First-principles data

Formula & Space group & Functional & Effective density of valence states at 300 K [per cm³] & Distance to the next valence band of its spin [eV] & Distance to the valence top of the other spin [eV] \\
\hline
AmCs$_2$I$_6$Na & Fm$\bar{3}$m, No. 225 & r2SCAN+rVV10 & 1.8e+20 & 0.00 & 0.40 \\
CsMnF$_4$·2H$_2$O & C2/c, No. 15 & r2SCAN+U & 5.8e+20 & 0.00 & 1.65 \\
Magnéli phase O$_{13}$Ti$_7$ & - & r2SCAN+U & 2.7e+20 & 0.08 & 0.17 \\
MoNaO$_8$S$_2$ & P$\bar{3}$, No. 147 & r2SCAN+U & 2.3e+21 & 0.32 & 1.27 \\